Computed values

Nb<sub>7</sub>B<sub>4</sub>C<sub>4</sub> (space group Immm, No. 71), r2SCAN-optimized geometry with lattice parameters a < b < c
functional: r²SCAN+SOC + Boltzmann transport with a constant mean free path
remark: the same calculation in r2SCAN missed its lab check; so anisotropic that a polycrystal's value can lie far from the mean
apparent Hall density at T = 295 K based on the magnitude of the average R<sub>H</sub>: 1.15 ×10²² cm⁻³
Hall mobility per nm of mean free path at 295 K: 2.66 cm2/V·s

Mg<sub>3</sub>Pt (space group P6<sub>3</sub>cm, No. 185), structure optimized with r2SCAN
functional: r²SCAN + Boltzmann transport with a constant mean free path
remark: this method missed its lab check; may not be converged; the bands' parts of the mean Hall coefficient nearly cancel, so unequal scattering could change even its sign
apparent Hall density at T = 295 K based on the magnitude of the average R<sub>H</sub>: 18.3 ×10²² cm⁻³
Hall mobility per nm of mean free path at 295 K: 0.239 cm2/V·s